Computed values

- CsGaPH [P3m1]: LDA static dielectric constant 11